Calculated properties

r2SCAN meta-GGA run on InGaZnO₄ in the amorphous phase, Ga atom (bonded to 5 O and 1 H; to 5 O without the defect; 1.90 Å from the defect) at an O vacancy with one H 2.2 Å away (charge -1; as H on metal; the missing O was bonded to 1 In, 1 Ga and 1 Zn; the metals nearest to the vacant site are In at 1.6 Å, Ga at 1.7 Å, Zn at 2.5 Å, Zn at 2.7 Å and Ga at 3.7 Å) (remark: such values missed their lab check; a learned potential made the glass; metals trap two of the electrons, and in HSE06 such forms are almost never as stable as charge +1) finished: gallium-71 quadrupolar coupling C_Q = -11.9 MHz, electric-field-gradient (EFG) asymmetry η = 0.25
HSE06 on r2SCAN geometries run on amorphous Ga-Zn oxide (Ga:Zn = 5:1), Ga atom (bonded to 4 O; 2.75 Å from the defect) (the higher in coupling of 2 such) at interstitial H (charge -1; as a hydroxyl; nearest metals Zn at 2.2 Å, Ga at 2.6 Å, Ga at 2.7 Å, Ga at 2.8 Å and Ga at 2.9 Å) (remark: such values missed their lab check; a learned potential made the glass; metals trap two of the electrons; includes a lasting rearrangement of the glass) finished: gallium-71 quadrupolar coupling C_Q = 19.2 MHz
r2SCAN meta-GGA run on amorphous Ga-Zn oxide (Ga:Zn = 1:2), Ga atom (bonded to 4 O; 3.92 Å from the defect) at an O vacancy holding one H (charge +1; as H on metal; the missing O was bonded to 1 Ga and 3 Zn; nearest metals Ga at 1.8 Å, Zn at 2.3 Å, Zn at 2.4 Å, Zn at 2.5 Å and Zn at 3.6 Å) (remark: such values missed their lab check; a learned potential made the glass) finished: gallium-71 quadrupolar coupling C_Q = -9.7 MHz, electric-field-gradient (EFG) asymmetry η = 0.13
LAK on r2SCAN geometries run on amorphous Ga2O3, Ga atom (bonded to 5 O; 2.91 Å from the defect) at interstitial H (charge +1; as a hydroxyl; nearest metals Ga at 2.5 Å, Ga at 2.5 Å, Ga at 2.7 Å, Ga at 2.9 Å and Ga at 3.1 Å) (remark: such values missed their lab check; a learned potential made the glass) finished: gallium-71 quadrupolar coupling C_Q = -20.9 MHz